Crystal & Case & Method & Remark & Energy relative to the polar orthorhombic Pca2_1 phase [meV per formula unit] \\
\hline
tin-doped Hf$_{0.5}$Zr$_{0.5}$O$_2$, monoclinic P21/c polymorph, 6.25% cation-site doping & σ = 0, single SQS configuration, Hf$_{15}$Zr$_{15}$Sn$_2$O$_{64}$ & DFT-PBEsol & not checked against measurements & -51.1 \\
Ge-doped tetragonal Hf$_{0.5}$Zr$_{0.5}$O$_2$ (P42/nmc) with 6.25% of the cation sites substituted & σ = 0, single SQS configuration, Hf$_{15}$Zr$_{15}$Ge$_2$O$_{64}$ & DFT (r2SCAN) & the same calculation in r2SCAN+rVV10 missed its lab check & 5.5 \\